First-principles data

Formula, Symmetry, Functional, Shear modulus (Hill average) [GPa], Young's modulus (Hill average) [GPa]
RuNiGeSi, Pm, SevenNet-0 (machine-learned potential), 43.03, 117.1